DFT results

Fe3NiRh4 [Pmmm]
functional: r2SCAN+SOC
magnetic anisotropy constant: 0.18 MJ/m³
magnetic anisotropy energy: 0.029 meV per magnetic atom
magnetic anisotropy field: 0.27 T
magnetic hardness parameter: 0.28
bound on the energy product: 296 kJ/m³

Mn₂RhS₄ [C2/m, #12]
functional: r2SCAN+SOC
magnetic anisotropy constant: 0.098 MJ/m³
magnetic anisotropy energy: 0.036 meV per magnetic atom

Mn₅Al [Cmmm, #65]
functional: r2SCAN+SOC
magnetic anisotropy constant: 0.17 MJ/m³
magnetic anisotropy energy: 0.017 meV per magnetic atom
magnetic anisotropy field: 1.5 T
magnetic hardness parameter: 1.65

Sc₃Co₂Pt [P4/mmm, #123]
functional: r2SCAN+SOC
magnetic anisotropy constant: -0.10 MJ/m³
magnetic anisotropy energy: -0.032 meV per magnetic atom

La2Fe3CoSi4 [P-4m2]
functional: r2SCAN+SOC
magnetic anisotropy constant: 0.12 MJ/m³
magnetic anisotropy energy: 0.032 meV per magnetic atom

Zr3Fe8Ga [R3m]
functional: r2SCAN+SOC
magnetic anisotropy constant: -0.19 MJ/m³
magnetic anisotropy energy: -0.026 meV per magnetic atom

CrFe₂Pt₉ [P4/mmm, #123]
functional: r2SCAN+SOC
magnetic anisotropy constant: 2.79 MJ/m³
magnetic anisotropy energy: 1.0 meV per magnetic atom

Ta₂NbCo₉ [R-3m, #166]
functional: r2SCAN+SOC
magnetic anisotropy constant: 0.35 MJ/m³
magnetic anisotropy energy: 0.034 meV per magnetic atom
magnetic anisotropy field: 1.9 T
magnetic hardness parameter: 1.45
bound on the energy product: 41 kJ/m³

Ti₃VCo₂ [P4/mmm, #123]
functional: r2SCAN+SOC
magnetic anisotropy constant: -0.16 MJ/m³
magnetic anisotropy energy: -0.027 meV per magnetic atom

LiGdNiSn [F-43m, #216]
functional: r2SCAN+SOC
magnetic anisotropy constant: -0.57 MJ/m³
magnetic anisotropy energy: -0.25 meV per magnetic atom

MgCoIn₂ [Imm2, #44]
functional: r2SCAN+SOC
magnetic anisotropy constant: 0.24 MJ/m³
magnetic anisotropy energy: 0.12 meV per magnetic atom

Co3IrGa4 [I4/mmm]
functional: r2SCAN+SOC
magnetic anisotropy constant: -2.06 MJ/m³
magnetic anisotropy energy: -0.42 meV per magnetic atom